{"compound": "surface reaction (CH3)3CNH2* → CH3C(CH2)(CH3)NH2* + H* over Rh(111) in the presence of 1.9 adsorbed acac groups per nm²", "system": "1.57 nm² cell, acac: acetylacetonate", "method": "rev-vdW-DF2", "stretched C-H bond length in the TS geometry (bond breaking) [Å]": 1.56, "absolute value of the transition-state imaginary frequency, frozen slab [cm^-1]": 939, "net atomic Bader charges summed over the adsorbate in the transition state [e]": 0.20, "E_ZPE(TS) − E_ZPE(IS) [eV]": -0.15}
{"compound": "the reaction CH2CHCH* → CHCHCH* + H* on Si/Ti-terminated C54-TiSi2(131) (axes a < b < c)", "method": "rev-vdW-DF2", "stretched C-H bond length in the TS geometry (bond breaking) [Å]": 1.44, "absolute value of the transition-state imaginary frequency, frozen slab [cm^-1]": 646, "net atomic Bader charges summed over the adsorbate in the transition state [e]": -1.90, "E_ZPE(TS) − E_ZPE(IS) [eV]": -0.14}
{"compound": "the reaction CH2OH* → CHOH* + H* on Al-terminated Ni2Al3(10-11)", "method": "rev-vdW-DF2", "stretched C-H bond length in the TS geometry (bond breaking) [Å]": 2.20, "absolute value of the transition-state imaginary frequency, frozen slab [cm^-1]": 253, "net atomic Bader charges summed over the adsorbate in the transition state [e]": -1.08, "E_ZPE(TS) − E_ZPE(IS) [eV]": -0.17}
{"compound": "reaction Ni(iPr-dad)2* → Ni(CH3CH(CH3)NCHCHNC(CH3)CH3)(iPr-dad)* + H* on Ni/Si-terminated NiSi(111) precovered with 1.3 N(CH3)2 per nm²", "system": "1.54 nm² cell, iPr-dad: 1,4-diisopropyl-1,4-diazabutadiene", "method": "rev-vdW-DF2", "stretched C-H bond length in the TS geometry (bond breaking) [Å]": 1.72, "absolute value of the transition-state imaginary frequency, frozen slab [cm^-1]": 459, "net atomic Bader charges summed over the adsorbate in the transition state [e]": -0.32, "E_ZPE(TS) − E_ZPE(IS) [eV]": -0.20}